DFT results

At the rev-vdW-DF2 level, an ordered monolayer of the phosphonic acid C11H25O3P (R-PO(OH)2 → RPO3H* + ½ H2, R = undecyl) on unmodified copper (111) (3.64 molecules per square nanometre, with 1 in the computational cell) shows a count of tail torsion angles in the gauche state of 0 per cell, a mean number of surface anchoring bonds of 3 per molecule and an average distance from the adsorbate's O to the surface Cu atoms it is bonded to of 2.15 Å.
At the rev-vdW-DF2//r2SCAN+rVV10 level, B<sub>2</sub>H<sub>6</sub> on H-terminated Si(111), all top-layer Si dangling bonds capped by H (not dissociated, surface concentration 0.87E14 cm-2) (remark: not checked against measurements) shows an adsorption energy (negative if bound) of -0.18 eV.